First-principles data

formula; space group; system; theory; result
2H-WS₂; -; Sb replacing S; r2SCAN+rVV10; Bader charge of the Sb atom in charge state -1 0.08 e
AlAs; -; Sb replacing As; r²SCAN; Bader charge of the Sb atom in charge state 0 -1.95 e
rhombohedral InSe; -; Sb replacing Se, Wyckoff 3a site, 3-fold coordinated by In, mean neighbour distance 2.65 Å; r2SCAN+rVV10; "Bader charge of the Sb atom in charge state 0 -0.28 e; Bader charge of the Sb atom in charge state -1 -0.33 e"
monoclinic Al₇BN₈; No. 8; Sb replacing B, atomically ordered alloy; r²SCAN; "Bader charge of the Sb atom in charge state +2 2.41 e; Bader charge of the Sb atom in charge state +1 1.91 e; Bader charge of the Sb atom in charge state 0 1.52 e; Bader charge of the Sb atom in charge state -2 0.35 e"